Simulation summary

Task: estimate the rev-vdW-DF2 result for a sheet of Tl2O (space group R-3m) (2 layers).
Answer: ionization potential 4.91 eV

Task: estimate the HSEsol result for neutral Se on the Ge site (next to 2 S and 1 Se) in a sheet of ordered GeS0.5Se0.5 (32 atoms per supercell).
Answer: ionization potential 4.59 eV